DFT results

* L11 PtCu (R-3m), (11-20) surface plane, 6.8 Å thin film: DFT (LDA) (remark: doubtful: it includes the strain energy of another functional's geometry) E_surf 2.6 J m-2
* PbGeCSi (R3m), (11-20) surface plane, 5.7 Å thin film: DFT-PBEsol E_surf 1.1 J m-2